Calculated properties

Mg-V co-doped wurtzite AlN with 16.7% Mg and 8.33% V on the cation sites, zero stress, one Al36Mg8V4N48 special quasirandom structure (SQS), single-domain; GGA-PBEsol (remark: the same calculation in r2SCAN+rVV10 missed its lab check); d33 9.1 pm/V; d31 -3.5 pm/V; d15 -2.9 pm/V; film piezoelectric modulus d33,f under substrate clamping, along c 6.28 pm/V
gaseous Ti(NEt2)2⁺, doublet, rearranged, cation of: bis(diethylamido)titanium; ωB97X-D3(BJ); E_ZPE 7.611 eV
wurtzite Al0.83Sc0.17N with 16.7% In on the cation sublattice, σ = 0, single SQS configuration, Al32Sc8In8N48; GGA-PBEsol; longitudinal bulk acoustic wave velocity along the c axis, open circuit 8.38 km s⁻¹
tetragonal Ta5As4 (space group I4/m, No. 87), r2SCAN-relaxed structure; HSE; product of bulk resistivity and electron mean free path for current along a, with constant mean free path 45.0 ×10⁻¹⁶ Ω m²; ρ₀λ product along c (constant mean free path approximation) 19.8 ×10⁻¹⁶ Ω m²; constant-mean-free-path ρλ (harmonic mean over the three principal axes) 31.6 ×10⁻¹⁶ Ω m²
charge-compensated Ba-doped tetragonal HfO2 (P42/nmc) with Ba on 3.12% of cation sites and vacancies on 1.56% of O sites, epitaxially strained to the (001) plane of the polar phase at +1% biaxial strain, in its own lowest-energy orientation, single Hf31BaO63 SQS; r2SCAN+rVV10 (remark: not checked against measurements; the tetragonal cell is distorted, and is tetragonal only on average); theoretical Eg (counting any defect levels) 4.78 eV
(0001) face of beta-Si3N4 bearing 6.0 fluorine atoms and 6.0 NH per square nanometer, top Si atom (originally bonded to 3 N and 1 F), simulation cell with a 1.50 nm² cross-section parallel to the surface; r2SCAN+rVV10; Bader charge of the Si atom 3.27 e; length of the shortest bond between Si and a surface atom 1.69 angstrom
the reaction SiCl2* → SiCl* + Cl* on Mo(110) precovered with 14.3 Si per nm², 1.12 nm² cell; harmonic transition-state theory on optB88-vdW//rev-vdW-DF2 (remark: the same calculation in rev-vdW-DF2 missed its lab check on clean surfaces' barriers; the surface itself rearranges; the layer rearranges into a higher form than its reference, and a lower one may exist); base-10 logarithm of the forward reaction rate constant in s⁻¹ at 200 °C 4.7; base-10 logarithm of the forward reaction rate constant in s⁻¹ at 300 °C 6.1; base-10 logarithm of the forward reaction rate constant in s⁻¹ at 400 °C 7.1
Cl atom elimination from WOCl3 upon gas-phase electron capture to leave the WOCl2⁻ anion; r2SCAN-D4//ωB97X-D3(BJ) (remark: not checked against measurements); thermochemical reaction threshold ΔE(0 K) 2.10 eV